Computed values

According to PET-OMat-S+D3(BJ) (machine-learned potential), KCs2P in Fm-3m has a lowest Γ-point phonon frequency excluding acoustic modes (imaginary reported as negative) of 65.68 cm-1. According to r2SCAN, ordered GaAs0.8Sb0.2 in R3m has a lowest Γ-point phonon frequency excluding acoustic modes (imaginary reported as negative) of 40.48 cm-1.